Simulation summary

* 6R-S$_{2}$Ta, I-on-S substitution (site 1 of 4), with 6.25% iodine: rVV10 (remark: doubtful: the cells may differ in a second way, such as a distortion that only some of them made, so their differences needn't come from the stated change) density of states within about 0.4 eV of the Fermi level 0.589 states/eV per atom
* C$_{2}$LaLiO$_{6}$ [C2/c], Cl-on-O substitution (site 3 of 3), 1 out of 24: PBEsol theoretical gap between filled and empty levels 1.220 eV
* AcO$_{3}$Sc [R-3c], neutral Ac monovacancy, 40-atom cell, μ$_{i}$ = μ$_{i}$(pure element): GAM (remark: doubtful: it includes the strain energy of another functional's geometry) formation energy 10.57 eV
* CoFeMn$_{2}$ [Cm]: MACE-MPA-0 (machine-learned potential) volume 10.5 Å³/atom
* N$_{2}$OTaY [Pmc2$_{1}$]: SevenNet-0 (machine-learned potential) formation energy -1.97 eV/atom
* Co$_{2}$SnZr$_{2}$ [Cmmm], (110) surface, 11.2 Å thin film: MACE-MPA-0 (machine-learned potential) surface energy 1.72 J/m2
* AuPd$_{2}$Pt [C2/m], (11-20) surface, 6.9 Å thin film: HSE06 work function 4.93 eV
* Cd$_{2}$HgSSe$_{2}$ [P3m1], (11-20) surface, 4.3 Å thin film: LDA theoretical band gap 1.70 eV
* O$_{12}$VY$_{6}$ [R-3]: r²SCAN+rVV10 density of states within about 0.4 eV of the Fermi level 0.365 states/eV per atom, spin polarisation near the Fermi level -39.48 %, largest spin moment on one atom 0.160 μB
* In$_{5}$SrY$_{4}$ [P4/mmm], (101) surface, 11.1 Å thin film: mBEEF work function 3.40 eV
* ordered Mg$_{0.375}$Cd$_{0.125}$Zn$_{0.5}$O [P3m1], neutral Zn monovacancy (site 1 of 4), 48-atom cell, μ$_{i}$ = μ$_{i}$(pure element): MACE-MPA-0 (machine-learned potential) formation energy 4.84 eV
* Fe4PtPd2Ni3 [P4mm]: PBEsol+DMFT largest lasting moment of a d shell in the paramagnet 2.680 μB, largest instantaneous moment of a d shell 2.869 μB